First-principles data

Ba6NiCu (No. 163) was studied in HSE06, where its elastic constant C33 equals 26.28 GPa, its elastic constant C44 equals 6.56 GPa, its Poisson's ratio (Hill average) equals 0.238, its longitudinal speed of sound in a polycrystal equals 2.368 km/s, its transverse speed of sound in a polycrystal equals 1.389 km/s and its elastic Debye temperature equals 123.1 K. Y3AgCd2 (P-3m1) was studied in r²SCAN, where its density of states within about 0.2 eV of the Fermi level equals 0.776 states/eV per atom. Within BEEF-vdW, Sc5SbBi4 (No. 71) is found to have a density of states within about 0.2 eV of the Fermi level of 0.197 states/eV per atom. Within HSE06, KAlTe2 (No. 15) is found to have a volume of 37.8 Å³ per atom. Within r2SCAN+D3(BJ)-ATM, Sc3Ru2Ga (No. 123) ((001)-plane biaxial strain: +2%) is found to have a volume of 17.3 Å³ per atom. Within WC, Na2SnI4 (No. 65) is found to have a mean electron mass of 0.44 electron masses. Within PET-OMat-S (machine-learned potential), BeZn6Se7 (No. 160) is found to have a shear modulus (Hill average) of 28.85 GPa, a Young's modulus (Hill average) of 74.13 GPa, an elastic constant C11 of 100.2 GPa, an elastic constant C12 of 37.86 GPa, an elastic constant C13 of 31.78 GPa and an elastic constant C33 of 113.3 GPa. TiRu6Si5 (No. 65) was studied in r²SCAN, where its volume equals 12.6 Å³ per atom. Pb3SnMgTe5 (No. 160) ([11-20] axis strained uniaxially by -1%) was studied in vdW-DF2, where its computed band gap equals 0.52 eV. Ca3FeN3 (Cmcm) was studied in LDA, where its net moment equals 0.28 μB per atom. ZnCdSe4 (No. 14) was studied in PBEsol, where its lowest optical phonon at the zone centre (negative if imaginary) equals 37.01 cm⁻¹. Within PBEsol, Mn2V2Cr3Ru (No. 47) (remark: doubtful) is found to have a density of states within about 0.2 eV of the Fermi level of 0.836 states/eV per atom, a spin polarisation near the Fermi level of 39.24 % and a largest spin moment on one atom of 2.251 μB.